Crystal  System  Theory  Remark  Activation barrier (from the adsorbed state) [eV]  Transition-state energy (relative to the separated reactants) [eV]  Reverse barrier (from the adsorbed products) [eV]  Overall barrier (largest rise from any state to a later one, desorption included) [eV]
hydroxylated (101) face of α-cristobalite (SiO2) bearing 4.9 Q³ silanols per nm²  etch step (*O)2TiF2 + HF(g) + H2O(g) → (*O)TiF3 + *OH + H2O(g) (HF breaking the Ti-O back bond, with H2O as the proton's relay; once the site has reacted with 1 HF; Ti in place of the reacting Si atom; the site also has a dative bond to *OH), in-plane cell area of 1.63 nm²  r2SCAN+rVV10  this method missed its lab check on barriers  0.66  -0.83  0.15  1.00